Computed values

tetragonal BaTeS<sub>2</sub> (P-42<sub>1</sub>m, tetragonal) by DFT-r2SCAN -> lattice parameter a 7.338 angstrom, unit cell dimension c 4.099 angstrom, density ρ 4.952 g/cm3, average nearest-neighbor distance 2.659 angstrom, shortest nearest-neighbor distance 2.431 angstrom